Calculated properties

Within HSE, an As dangling bond (backed by one Al, one Ga and one In) with Se in place of the As near the interface of Al2O3 on As-terminated In0.5Ga0.5As(001) (0.8 Å from interface 2 on the In₀.₅Ga₀.₅As side, bottom As-terminated In₀.₅Ga₀.₅As(001) surface in contact with Al₂O₃) (remark: one site in one model; the defect moves or rebonds away from this site; not checked against measurements) is found to have a passivation reaction energy (negative if exothermic) exchanging atoms with trigonal Se and grey As (Fermi level at mid-gap of In0.5Ga0.5As) of -0.93 eV.